Simulation summary

La2AgN (Cmcm) | r²SCAN | field gradient Vzz (Ag): -12.0 ×10²¹ V/m² | field gradient's asymmetry (Ag): 0.92 | field gradient Vzz (N): -0.44 ×10²¹ V/m² | field gradient's asymmetry (N): 0.14 | quadrupole coupling size (N): 0.218 MHz | highest NQR line (N): 0.171 MHz
Ce4CNH2 (P2/m) | r²SCAN | mean Bader basin volume (Ce): 22.1 Å³ | mean Bader basin volume (C): 16.2 Å³ | mean Bader basin volume (N): 14.0 Å³ | mean Bader basin volume (H): 9.5 Å³
Pt2InTe3 (P-3m1) | r²SCAN+rVV10 | computed band gap with spin-orbit coupling: 0.00 eV
BaNi(PO4)2 (C2/m) | r²SCAN with spin–orbit coupling | valence spin splitting: 0.00 meV | valence spin splitting coefficient α: 0.00 eV Å | conduction spin splitting: 0.00 meV | conduction spin splitting coefficient α: 0.00 eV Å
ScTi3N4 (Cmmm) | r²SCAN | mean Bader basin volume (Sc): 8.2 Å³ | mean Bader basin volume (Ti): 7.9 Å³ | mean Bader basin volume (N): 11.8 Å³
tetragonal CsN3 | r²SCAN | mean electron effective mass: 1.10 electron masses
HfIrGe (Pnma) | r²SCAN | elastic constant (C44): 98.2 GPa | elastic constant (C55): 110 GPa | elastic constant (C66): 102 GPa
K2AcBiTe4 (P2/m) | r²SCAN shifted to the HSE06 gap with spin–orbit coupling | refractive index at long wavelengths: 2.88 | electronic permittivity: 8.32 | refractive index at 589 nm: 3.81 | birefringence at long wavelengths: 0.353 | birefringence at 589 nm: 0.942 | onset of direct absorption at 1 per μm: 1.67 eV
V4FeRu5 (P4/mmm) | r²SCAN | mean interband ε2 from 800 to 2500 nm: 37
NpF3 (P63/mmc) | r²SCAN | nearest neighbours (Np–F): 2.38 Å
RbK2InBr4 (P2/m) | r²SCAN+rVV10 | hole mass (at 4° from the normal to the ab plane): 2.5 m_e | hole mass (along b): 6.6 m_e | hole mass (at 4° from a): 7.0 m_e
Cs3Mg2PaS6 (C2/m) | r²SCAN+rVV10 | computed least direct gap with spin-orbit coupling: 2.20 eV
PS2F (Pnna) | r²SCAN+rVV10 | nearest neighbours (P–F): 1.59 Å | nearest neighbours (P–S): 2.04 Å
PrCd2 (P6/mmm) | r²SCAN | mean Bader charge (Pr): 1.26 e | mean Bader charge (Cd): -0.63 e
Cr2Rh2C (R-3m) | r²SCAN | nearest neighbours (Cr–C): 1.96 Å | nearest neighbours (Cr–Rh): 2.58 Å
Ba4PdPt (C2/c) | r²SCAN+rVV10 | magnetisation: 0.020 T | spin polarisation at Fermi level: -2 %
Ac2AgIn3 (Cm) | r²SCAN | field gradient Vzz (Ag): 4.23 ×10²¹ V/m² | field gradient's asymmetry (Ag): 0.56
U2MnCo3Si4 (P-4m2) | r²SCAN | electrons per atom (filled shells, U 6d): 3.1 | band centre from the Fermi level (filled shells, U 6d): -3.28 eV | electrons per atom (filled shells, U 5f): 2.8 | band centre from the Fermi level (filled shells, U 5f): -0.77 eV | electrons per atom (filled shells, Mn 3d): 5.7 | band centre from the Fermi level (filled shells, Mn 3d): -2.73 eV
CaEuRh2Sn4 (Amm2) | r²SCAN | volume: 22.7 Å³ per atom
SiCl2 (C2/c) | r²SCAN+rVV10 | distance to the next valence band: 0.00 eV
Y3Pt2 (R-3) | r²SCAN | formation energy: -1.13 eV per atom
Pb2VOF6 (C2/c) | r²SCAN+U | nearest neighbours (V–O): 1.62 Å | nearest neighbours (V–F): 1.88 Å | nearest neighbours (Pb–F): 2.37 Å
CaY4Si3O13 (P63) | r²SCAN | mean Bader basin volume (Ca): 11.4 Å³ | mean Bader basin volume (Y): 12.5 Å³ | mean Bader basin volume (Si): 2.7 Å³ | mean Bader basin volume (O): 14.4 Å³
ScZnAl (P-6m2) | r²SCAN | unscreened plasma energy of free electrons: 5.03 eV | least unscreened plasma energy over polarisations: 4.77 eV | lowest plasmon: 14.47 eV | interband onset: 0.36 eV | plasmonic quality −ε1/ε2 at 633 nm: 0.09 | sunlight absorbed by an opaque piece: 45 %
C11H15FN2O5 (C2) | r²SCAN+rVV10 | electrons per atom (filled shells, N 2p): 3.3 | band centre from the valence band top (filled shells, N 2p): -5.78 eV | electrons per atom (filled shells, F 2p): 5.2 | band centre from the valence band top (filled shells, F 2p): -6.16 eV
TiCoGe (P-62m) | r²SCAN | permittivity at 633 nm (ε1): 18 | permittivity at 633 nm (ε2): 28
PbGe2Br6 (C2/m) | r²SCAN+rVV10 | electron mass within layers: 0.32 m_e | electron density of states mass: 0.59 m_e | effective density of conduction states at 300 K: 1.1e+19 per cm³ | distance to the next conduction band: 0.52 eV | hole mass: 1.7 m_e | hole mass within layers: 1.9 m_e
ScCr2C2 (Fddd) | r²SCAN | mean spins with what they induce (Cr): 0.92 μB
TiMnB3 (Cmcm) | r²SCAN | mean Bader charge (Ti): 1.55 e | mean Bader charge (Mn): 0.70 e | mean Bader charge (B): -0.75 e
Tl2PaSn2S6 (C2/m) | r²SCAN+rVV10 | states at the Fermi level per eV per atom of its element (S 3p): 0.34
Mg4Ag3Ga4 (C2/m) | r²SCAN | volume: 18.1 Å³ per atom
ordered Hf0.5Zr0.5FeIrAl (P-4m2) | r²SCAN | nearest neighbours (Fe–Al): 2.66 Å | nearest neighbours (Hf–Fe): 2.66 Å | nearest neighbours (Hf–Ir): 2.66 Å | nearest neighbours (Ir–Al): 2.66 Å | nearest neighbours (Zr–Fe): 2.67 Å